Calculated properties

Ag7Ca2 (space group Cmcm), V_Ca^0, Ca-rich by r2SCAN => defect formation energy 2.24 eV
alpha-Sb2Te3, V_Te^0, Te-rich by r2SCAN+rVV10 => defect formation energy 1.60 eV
Sb4Te2S (space group R-3m), V_S^0, S-rich by r2SCAN => defect formation energy 1.81 eV
sodalite-type Al6Ca4O12S (space group I-43m), V_Al^0, Al-rich by r2SCAN => defect formation energy 13.17 eV
GaY6Se3S2 (space group C2/m), V_Ga^0, Ga-rich by r2SCAN+rVV10 => defect formation energy 2.39 eV
InBiO2 (space group R-3m), V_In^0, In-rich by r2SCAN+rVV10 => defect formation energy 3.45 eV
CdIn3AsTe4 (space group P1), neutral Cd vacancy, Cd-rich by r2SCAN+rVV10 => defect formation energy 2.64 eV
LiAsSe2 (space group Cc), neutral Se vacancy, Se-rich by r2SCAN => defect formation energy 1.08 eV